Computed values

Crystal; Space group; Theory; Result
CuCrF6; R-3; r2SCAN+U; "theoretical density 4.31 g/cc; E_compound − E_competing phases -18 meV per atom"
layered LiCrO2; R-3m; r2SCAN+rVV10; "theoretical density 4.40 g/cc; E_compound − E_competing phases -129 meV per atom; cohesive energy 5.24 eV/atom"